Calculated properties

Compound & Space group & System & Functional & ε$_{inf}$ \\
\hline
CaTa2O6 & Pnma & on the r2SCAN structure & r²SCAN with independent particles and G0W0's gap & 4.17 \\